DFT results

In2AlGaP3As [Cm] | r2SCAN | volume per atom: 23 Å3/atom